* Ga5AsSb4 in Cm: DFT-LDA volume 27 Å³ per atom
* Ca$_{2}$IrInN in P4/mmm, #123: HSE06 hybrid DFT bulk modulus 79 GPa
* WSi5C6 in P3m1: WC density of states within about 0.4 eV of the Fermi level 0.181 states/eV per atom
* Ti$_{2}$S$_{4}$Br$_{3}$Cl in P1, #1, lattice fixed to that of Hf$_{2}$S$_{4}$Br$_{3}$Cl: rev-vdW-DF2 theoretical smallest direct gap 0.830 eV